Computed values

## LaMn2AcO6 in #155
DFT (r2SCAN) results
heat of formation: -3.01 eV/atom

## BaCu2TiSe4 in P2/c
r2SCAN, Reuss's bound at 300 K results
r2SCAN-calculated K_Reuss at 300 K: 34.4 GPa

## AgFe3O6 in #12, element: Fe
PBEsol+U+V results
average linear-response Hubbard U: 6.50 eV
mean extended Hubbard parameter V for metal–ligand pairs (linear response): 1.07 eV
d character of the VBM (PBEsol+U+V): 17 %

## U3NbSb5 in P63/mcm
DFT (r2SCAN) results
remark: the magnetic order is undecided
net spin moment: 0.37 μ_B/atom

## Cu5Si2S7 in #5
DFT-PBE results
mass density: 3.97 g/cc
energy above the lowest-energy combination of other phases: -35 meV atom⁻¹
cohesive energy: 3.89 eV/atom
electronic density of states at the Fermi level N(E_F): 0.55 per eV per atom
measured: Cu5Si2S7 (monoclinic): density 4.1 g/cm³

## NiO(OH) in R-3m
DFT (r2SCAN) results
net spin moment: 0.25 μ_B/atom

## tetragonal spinel copper manganite
DFT (r2SCAN) results
heat of formation: -1.71 eV/atom

## cesium calcium chloride (CsCaCl3) in #140
a fit to the RPA's screening (on r2SCAN's bands) results
inverse range of the dielectric screening: 1.26 Å⁻¹